Within MS2, CsCl-type ruthenium aluminide is found to have an electronic density of states near the Fermi level (within about 0.2 eV) of 0.783 states/eV per atom, an average band velocity magnitude at E_F of 5.569 10⁵ m/s and an energy per atom referenced to the P213 structure of -195.9 meV/atom. NbMoSe4 (P-6m2, hexagonal) was studied in GFN1-xTB (tight binding), where its electronic density of states near the Fermi level (within about 0.2 eV) equals 0.805 states/eV per atom. Within r2SCAN, Mg2Cd2SeTe3 (Pmmm, orthorhombic) (remark: doubtful) is found to have an electronic density of states near the Fermi level (within about 0.2 eV) of 0.136 states/eV per atom. BaCuSnO4 (I4mm) was studied in PBEsol (remark: doubtful), where its electronic density of states near the Fermi level (within about 0.2 eV) equals 0.152 states/eV per atom. Within RPBE, Mo3Ag (P2/m) is found to have an electronic density of states near the Fermi level (within about 0.2 eV) of 0.773 states/eV per atom. Within PW91, Ti2InC (P63/mmc) is found to have an electronic density of states near the Fermi level (within about 0.2 eV) of 0.325 states/eV per atom. PtNiAl3 (P3m1) was studied in LDA, where its electronic density of states near the Fermi level (within about 0.2 eV) equals 0.203 states/eV per atom. LuGa3 (Pm-3m, cubic) was studied in LDA, where its electronic density of states near the Fermi level (within about 0.2 eV) equals 0.374 states/eV per atom and its average band velocity magnitude at E_F equals 7.769 10⁵ m/s. Within r2SCAN, Ge5SiC2 (R3m) (+2% biaxial strain in the (0001) plane, other dimensions held) (remark: doubtful) is found to have an electronic density of states near the Fermi level (within about 0.2 eV) of 0.066 states/eV per atom. Within PBEsol, Si2CGe (R3m, rhombohedral) (-0.5% [0001] uniaxial strain) is found to have an electronic density of states near the Fermi level (within about 0.2 eV) of 0.215 states/eV per atom. SrPBr (I4mm, tetragonal) (fixed SrPCl cell) was studied in PBEsol, where its electronic density of states near the Fermi level (within about 0.2 eV) equals 0.183 states/eV per atom and its average band velocity magnitude at E_F equals 2.485 10⁵ m/s. Within LDA, Ru3Ni (Pmmm, orthorhombic) (-1% (001) biaxial strain) is found to have an electronic density of states near the Fermi level (within about 0.2 eV) of 1.206 states/eV per atom and an average band velocity magnitude at E_F of 3.792 10⁵ m/s. Within PBE, Hf2Ti2Si3Ge (Pm) (+3.6% shear strain between [001] and [010]) is found to have an electronic density of states near the Fermi level (within about 0.2 eV) of 0.287 states/eV per atom, an E(ε) − E(0) of 9.237 meV/atom and a shear stress σ_s of 4.998 GPa. HoOs2Sn2 (I4/mmm) was studied in PBE, where its electronic density of states near the Fermi level (within about 0.2 eV) equals 4.240 states/eV per atom, its near-E_F spin polarization equals -81.29 % and its highest spin magnetic moment among all atomic sites equals 3.521 Bohr magnetons. Within PBE, TiRe7 (P2/m, monoclinic) is found to have an electronic density of states near the Fermi level (within about 0.2 eV) of 0.903 states/eV per atom. HfH2 (Fm-3m) (on the lattice of TiH2) was studied in PBE, where its electronic density of states near the Fermi level (within about 0.2 eV) equals 0.343 states/eV per atom, its average band velocity magnitude at E_F equals 3.224 10⁵ m/s, its C11 equals 215.3 GPa, its C12 equals 362.4 GPa and its C44 equals -64.76 GPa.